Calculated properties

Task: estimate the PBEsol at r2SCAN's lattice result for a substitutional oxygen dopant (OSi) in silicon (Si) (charge -1, C2v symmetry, local vibrational mode: the highest of 2, an asymmetric Si-O-Si stretch).
Answer: harmonic wavenumber (64-site cell, one k-point) 850 cm-1

Q: What does r2SCAN on r2SCAN+rVV10 geometries give for a C atom (bonded to H and 2 C, and to Hf of the surface) of intact adsorbed MgCp2 on hydroxylated monoclinic HfO2(-111), with 2.3 terminal OH and 2.3 bridging OH per nm² (coverage 0.76 per nm²) (remark: partly dissociated, with a bond stretched by over 18%)?
A: The Bader charge of C (ground state) is -0.27 e, the Bader charge of C (with the core hole, counting its charge) is -1.32 e and the adsorbate's gain of Bader electrons with the core hole (which overstates the charge transfer) is 0.19.

Task: estimate the r2SCAN + Boltzmann transport with a constant relaxation time result for dititanium carbide (Ti2C) (space group Fd-3m, No. 227) (r2SCAN structure) (remark: this method missed its lab check on Hall coefficients for a constant mean free path).
Answer: ordinary weak-field Hall coefficient at 295 K (negative if electron-like) 0.956 ×10⁻¹⁰ m³/C

Q: What does HSE06 on r2SCAN geometries give for an In atom (bonded to 5 O; 2.56 Å from the defect) at interstitial H (charge +1; as a hydroxyl; nearest metals Ga at 2.5 Å, In at 2.6 Å, Zn at 2.7 Å, Ga at 2.9 Å and Ga at 3.3 Å) in a-In–Ga–Zn–O with cation ratio In:Ga:Zn = 1:3:2 (remark: such values missed their lab check, which had only other elements; a learned potential made the glass)?
A: The quadrupole coupling C_Q of ¹¹⁵In is -135 MHz.